First-principles data

Compound  Space group  Case  Method  Remark  Result
amorphous In-Ga-Zn oxide (In:Ga:Zn = 1:1:4)  -  O atom (neighbours Zn at 1.95 Å (which has 3 O), Zn at 1.95 Å (4 O), In at 2.17 Å (5 O), In at 2.29 Å (5 O); 3.07 Å from the defect) at an O vacancy holding one H (charge +1; as H on metal; the missing O was bonded to 4 Zn; nearest metals Zn at 1.9 Å, Zn at 2.1 Å, Zn at 2.4 Å, Zn at 2.8 Å and Zn at 2.9 Å)  HSE06 ΔSCF on r2SCAN geometries  not checked against measurements; a learned potential made the glass; without the cell's charged background, about 0.2 eV higher per unit of positive charge  O 1s chemical shift in binding energy, referenced to the average of all O sites in the defect-free film 0.78 eV
amorphous InGaZnO4  -  O atom (of a hydroxyl; neighbours Zn at 1.96 Å (which has 4 O), Zn at 2.14 Å (5 O), Ga at 2.30 Å (6 O); H at 0.983 Å; 0.98 Å from the defect) at interstitial H (charge +1; as a hydroxyl; nearest metals Ga at 2.5 Å, Zn at 2.5 Å, Zn at 2.7 Å, Ga at 2.8 Å and Ga at 3.0 Å)  HSE06 ΔSCF on r2SCAN geometries  a learned potential made the glass; includes a lasting rearrangement of the glass; without the cell's charged background, about 0.2 eV higher per unit of positive charge  O 1s chemical shift in binding energy, referenced to the average of all O sites in the defect-free film 0.72 eV
alpha-aluminum oxide  -  carbon-silicon pair (C<sub>Al</sub>–Si<sub>Al</sub>), charge +2, atom: O with 1 C at 1.30 Å and 1 Al at 2.02 Å, 1.3 Å from the defect  HSE06 ΔSCF on r2SCAN geometries  such values missed their lab check  O 1s XPS chemical shift relative to the defect-free host 3.18 eV
Si0.5Ge0.5(100)-(2×1), with one H on each dimer atom  -  O atom (in C4H12HfO4; bonded to C and Hf; O-C 1.40 Å, O-Hf 1.95 Å) of reacted Hf(OMe)4 (inserted into a surface Ge-Si bond), coverage 0.82 per nm²  r2SCAN ΔSCF on r2SCAN+rVV10 geometries  not checked against measurements; one random arrangement of the alloy; other products may be lower  O 1s core-level shift (CLS) from the O with bonded neighbors C and Hf in an isolated Hf(OMe)4 molecule -0.93 eV; initial-state part of the O 1s shift (relative to O bonded to C and Hf in gaseous Hf(OMe)4) 0.56 eV; final-state (screening) part of the O 1s shift (relative to O bonded to C and Hf in gaseous Hf(OMe)4) -1.49 eV
monoclinic hafnia  P2<sub>1</sub>/c, monoclinic  fluorine-hydrogen pair (F<sub>O</sub>–H<sub>i</sub>), charge -2, on the O site with 4 Hf at 2.14 to 2.25 Å, atom: O with 4 Hf at 2.10 to 2.33 Å and 1 F at 2.47 Å, 2.2 Å from the defect  PBEsol ΔSCF on r2SCAN geometries  such values missed their lab check  O 1s BE shift referenced to the same crystallographic site in the pristine host -0.66 eV; ΔE<sub>B</sub>(O 1s) relative to the perfect-crystal O site average -0.43 eV
GeO<sub>2</sub>/Ge(111)  -  O atom (bonded to 2 Ge at 1.74 Å with an angle of 135°; 5.5 Å into the amorphous GeO2 from the interface) in a stack  r2SCAN ΔSCF on HSE06 geometries  atoms' shifts narrowly missed their lab check; one small model of the interface  O 1s binding energy shift relative to the average inside the amorphous GeO<sub>2</sub> -0.12 eV
amorphous InGaZnO_x (In/Ga/Zn molar ratio 5/1/3)  -  O atom (of a hydroxyl; neighbours Ga at 1.92 Å (which has 4 O), Zn at 2.04 Å (4 O), In at 2.47 Å (6 O); H at 1.002 Å; 1.0 Å from the defect) at interstitial H (charge +1; as a hydroxyl; nearest metals Zn at 2.2 Å, Ga at 2.4 Å, In at 2.5 Å, In at 2.8 Å and In at 2.9 Å)  LAK ΔSCF on r2SCAN geometries  a learned potential made the glass; without the cell's charged background, about 0.2 eV higher per unit of positive charge  O 1s chemical shift in binding energy, referenced to the average of all O sites in the defect-free film 1.58 eV
TiN(001)/HfO<sub>2</sub>(010)/TiN(001) heterostructure with HfO<sub>2</sub> in the monoclinic phase  -  O atom (bonded to 2 Hf at 1.99 to 2.01 Å and 1 Ti at 2.36 Å; 2.0 Å from the defect's centre; 2.3 Å into the monoclinic HfO2(010) from the electrode's outer plane) at an O vacancy (4.2 Å into the monoclinic HfO2(010) from the electrode's outer plane) in a stack  PBEsol ΔSCF on r2SCAN geometries  atoms' shifts narrowly missed their lab check; one small model of the interface; the stack has a lower, rebuilt form; atoms move off their sites; the shift's zero is unsure by a few tenths of an eV  ΔE<sub>B</sub>(O 1s) with respect to the mean E<sub>B</sub> 3 to 5.5 Å from the metal in monoclinic HfO<sub>2</sub>(010) without the defect -0.28 eV; O 1s ΔBE, initial-state part (ref. mean line 3–5.5 Å from the metal in defect-free m-HfO<sub>2</sub>(010)) 0.07 eV; final-state binding-energy shift ΔE<sub>final</sub> of O 1s w.r.t. the site average in pristine m-HfO<sub>2</sub>(010) at a distance of 3 to 5.5 Å from the metal -0.35 eV
Ru(0001)-(2×2) with 0.25 ML of O in hcp sites  -  O atom (bonded to H and C; donating an H bond to O) of intact adsorbed HCOOH, coverage 0.99 per nm²  PBEsol ΔSCF on r2SCAN+rVV10 geometries  not checked against measurements  binding-energy shift ΔE<sub>b</sub> of the O 1s photoemission peak after adding the work function of the surface without adsorbates, taking O attached to H and C in gas-phase HCOOH as zero -2.28 eV
O-covered Mo(110) (0.50 ML, threefold sites, 2×1)  -  O atom (bonded to H and C; donating an H bond to O) of intact adsorbed tBuCOOH, coverage 0.89 per nm²  RPBE ΔSCF on r2SCAN+rVV10 geometries  not checked against measurements  core-level O 1s binding-energy shift (relative to O bonded to H and C in gaseous tBuCOOH, after adding the adsorbate-free surface's work function) -1.65 eV
rutile germania  -  arsenic-vacancy pair (As<sub>Ge</sub>–V<sub>Ge</sub>), charge -3, atom: O with 1 As at 1.71 Å and 1 Ge at 1.81 Å, 1.7 Å from the defect  r2SCAN ΔSCF  such values missed their lab check  O 1s XPS chemical shift relative to the defect-free host -1.79 eV; initial-state component of the oxygen 1s XPS chemical shift, referenced to the defect-free host -1.92 eV; screening contribution to the O 1s binding-energy shift with respect to the pristine crystal 0.13 eV
amorphous SiO2 on β-Ga2O3(-201)  -  O atom (bonded to 3 Ga at 1.83 to 1.92 Å; 5.8 Å into the β-Ga2O3 from the interface) in a stack  HSE06 ΔSCF  atoms' shifts narrowly missed their lab check; one small model of the interface  O 1s binding energy shift with respect to the average peak position within the β-Ga<sub>2</sub>O<sub>3</sub> 0.14 eV
a-InGaO (In:Ga = 2:1)  -  O atom (neighbours Ga at 1.89 Å (which has 4 O), Ga at 2.02 Å (5 O), In at 2.19 Å (7 O), In at 2.23 Å (6 O)), defect-free, quenched sample 2  r2SCAN ΔSCF  not checked against measurements; a learned potential made the glass  O 1s chemical shift in binding energy, referenced to the average of all O sites in the defect-free film 0.74 eV
low quartz (silica)  -  germanium-vacancy pair (Ge<sub>Si</sub>–V<sub>O</sub>), charge +2, atom: O with 1 Si at 1.68 Å and 1 Ge at 1.69 Å, 1.7 Å from the defect  HSE06 ΔSCF on r2SCAN geometries  such values missed their lab check; an unsure alignment  O 1s XPS chemical shift relative to the defect-free host 2.52 eV
HfO2/SiO2 on Si(110)  -  O atom (bonded to 2 Hf at 1.92 to 1.96 Å with an angle of 112°; 1.6 Å into the amorphous HfO2 from the SiO2/HfO2 interface nearest the channel's lower face) in a stack  HSE06 ΔSCF  atoms' shifts narrowly missed their lab check; one small model of the interface; includes this model's interface dipole  shift in oxygen 1s binding energy from the average for atoms inside the amorphous SiO<sub>2</sub> layer atop the channel -2.17 eV
glassy In<sub>2</sub>O<sub>3</sub>  -  hydroxyl's O at interstitial H (charge -1; with two electrons trapped on metals)  HSE06 ΔSCF on r2SCAN geometries  a learned potential made the glass; without the cell's charged background, about 0.2 eV higher per unit of positive charge; most sites may ionize in a larger cell; some sites aren't minima in HSE06; most sites include a lasting rearrangement of the glass; most sites are probably less stable than at charge +1  average O 1s binding energy shift of 16 sites with respect to the O average in the defect-free film 1.28 eV; O 1s BE shift vs. the defect-free film's O mean (lowest of 16 sites) 0.88 eV; highest of 16 site-resolved oxygen 1s binding-energy shifts, with the oxygen mean in the defect-free film taken as zero 1.77 eV
bare Ir(111)  -  O atom (bonded to H and O) of intact adsorbed H2O2, coverage 0.98 per nm²  PBEsol ΔSCF on r2SCAN+rVV10 geometries  not checked against measurements; at best metastable, as a reacted form is lower  O 1s binding energy plus the adsorbate-free surface's work function, minus the 1s binding energy of O bonded to H and O in gas-phase H<sub>2</sub>O<sub>2</sub> -3.70 eV
a-InZnO (In:Zn = 1:3)  -  O atom (of those within 4 Å) whose 1s level changes most at an O vacancy holding one H (charge -1; with two electrons trapped on metals)  HSE06 ΔSCF on r2SCAN geometries  not checked against measurements; a learned potential made the glass; without the cell's charged background, about 0.2 eV higher per unit of positive charge; most sites may ionize in a larger cell; some sites include a lasting rearrangement of the glass; most sites are probably less stable than at charge +1  average O 1s binding energy shift of 9 sites with respect to the O average in the defect-free film -0.43 eV; O 1s BE shift vs. the defect-free film's O mean (lowest of 9 sites) -1.26 eV; highest of 9 site-resolved oxygen 1s binding-energy shifts, with the oxygen mean in the defect-free film taken as zero 0.81 eV
a-Al<sub>2</sub>O<sub>3</sub>/(-201) β-Ga<sub>2</sub>O<sub>3</sub> heterostructure  -  O atom (bonded to 1 H at 1.07 Å and 3 Ga at 1.92 to 2.09 Å; bonded to the added H; 3.7 Å into the β-Ga2O3 from the interface) at an O vacancy with added H (charge +3; 4.6 Å into the β-Ga2O3 from the interface) in a stack  HSE06 ΔSCF  atoms' shifts narrowly missed their lab check; one small model of the interface; the glass has partly ordered; includes a wider rearrangement of the stack; atoms move off their sites; the passivant doesn't stay bonded at the defect  O 1s CLS vs. the same atom with the defect absent 2.30 eV
alpha-gallium nitride  -  fluorine-oxygen pair (F<sub>N</sub>–O<sub>N</sub>), charge +1, atom: O with 4 Ga at 1.95 to 2.11 Å, part of the defect  HSE06 ΔSCF on r2SCAN geometries  such values missed their lab check  ΔE<sub>B</sub>(O 1s) relative to O_N (q = +1) -0.54 eV
amorphous InGaZnO_x (In/Ga/Zn molar ratio 3/2/1)  -  O atom (neighbours Zn at 1.95 Å (which has 5 O), In at 2.02 Å (5 O), In at 2.34 Å (6 O); 1.89 Å from the defect) at an O vacancy (charge +2; the missing O was bonded to 3 In and 1 Ga; nearest metals In at 2.1 Å, In at 2.5 Å, In at 2.5 Å, Ga at 2.8 Å and Ga at 3.7 Å)  r2SCAN ΔSCF  not checked against measurements; a learned potential made the glass; without the cell's charged background, about 0.2 eV higher per unit of positive charge  O 1s chemical shift in binding energy, referenced to the average of all O sites in the defect-free film -0.66 eV
amorphous InGaZnO_x (In/Ga/Zn molar ratio 1/1/2)  -  O atom (neighbours Ga at 1.84 Å (which has 4 O), Ga at 1.87 Å (5 O), Zn at 2.02 Å (4 O)), defect-free, quenched sample 4  r2SCAN ΔSCF  not checked against measurements; a learned potential made the glass  O 1s chemical shift in binding energy, referenced to the average of all O sites in the defect-free film 0.00 eV
monoclinic HfO2(001) on amorphous SiO2  -  O atom (bonded to 2 Hf at 2.03 to 2.07 Å and 1 La at 2.27 Å; bonded to the added La; 2.0 Å into the monoclinic HfO2 from the interface) at an O vacancy with 2 La in place of 2 Hf beside it (charge -2; 1.0 Å into the monoclinic HfO2 from the interface) in a stack  PBEsol ΔSCF on HSE06 geometries  atoms' shifts narrowly missed their lab check; one small model of the interface; includes a wider rearrangement of the stack  O 1s CLS vs. the same atom with the defect absent -0.62 eV; initial-state O 1s binding energy shift relative to the same atom in the defect-free structure -0.56 eV; final-state term of ΔE<sub>B</sub>(O 1s) relative to the same atom in the defect-free model -0.06 eV
4H-silicon carbide  -  boron-oxygen pair (B<sub>C</sub>–O<sub>C</sub>), 4H polytype, charge +1, on the C site with 4 Si at 1.89 Å and the C site with 4 Si at 1.88 to 1.90 Å, atom: O with 4 Si at 1.89 to 2.33 Å, part of the defect  PBEsol ΔSCF on r2SCAN geometries  such values missed their lab check  ΔE<sub>B</sub>(O 1s) relative to O_C (q = +2) -0.57 eV